Computed values

compound; case; functional; remark; segregation energy from a substitutional site in bulk RhAl (negative if bound) (most stable site) [eV]
Ti_Al at the Σ3 (112)[1-10] STGB in CsCl-type RhAl; 1 solute atom per 0.87 nm²; r2SCAN meta-GGA; not checked against measurements; -0.23